DFT results

With r2SCAN+rVV10, we obtain for HgI₂(001)/NdOCl(001) a W_sep of 0.154 J/m², a shortest interatomic distance across the interface of 3.65 Å and an interface dipole of -0.202 eV.
With r2SCAN+rVV10 with HSE06 band edges, we obtain for Sb(0001) on BaO-ended BaZrO3(001) (cubic perovskite structure) a Schottky barrier to the conduction band of 2.99 eV.